Calculated properties

When C14H14AgN5O2 in P2/c is calculated with r2SCAN+rVV10, the mean Bader charge (Ag) is 0.61 e, the mean Bader charge (C) is 0.23 e, the mean Bader charge (O) is -0.64 e, the mean Bader charge (N) is -0.75 e and the mean Bader charge (H) is 0.08 e.

When Ba2TaOS3 in Immm is calculated with r2SCAN, the mean Bader charge (Ba) is 1.47 e, the mean Bader charge (Ta) is 2.26 e, the mean Bader charge (O) is -1.28 e and the mean Bader charge (S) is -1.31 e.

We ran r2SCAN+rVV10 on LiInHfCl6 in P-31c and found that its mean Bader charge (Li) is 0.91 e, its mean Bader charge (In) is 0.86 e, its mean Bader charge (Hf) is 2.50 e and its mean Bader charge (Cl) is -0.71 e.

When LaPt4In in F-43m is calculated with r2SCAN, the mean Bader charge (La) is 1.63 e, the mean Bader charge (Pt) is -0.58 e and the mean Bader charge (In) is 0.67 e.

We ran r2SCAN+rVV10 on LaBiTe in Pnma and found that its mean Bader charge (La) is 1.61 e, its mean Bader charge (Bi) is -0.48 e and its mean Bader charge (Te) is -1.13 e.

We ran r2SCAN on MgPtSbO6 in P-31c and found that its mean Bader charge (Mg) is 1.78 e, its mean Bader charge (Pt) is 1.79 e, its mean Bader charge (Sb) is 3.02 e and its mean Bader charge (O) is -1.10 e.

We ran r2SCAN on MnFe6Ge in P-6m2 and found that its mean Bader charge (Mn) is 0.45 e, its mean Bader charge (Fe) is 0.00 e and its mean Bader charge (Ge) is -0.43 e.

We ran r2SCAN+rVV10 on K3LiPa3S8 in R-3m and found that its mean Bader charge (K) is 0.82 e, its mean Bader charge (Li) is 0.91 e, its mean Bader charge (Pa) is 2.22 e and its mean Bader charge (S) is -1.26 e.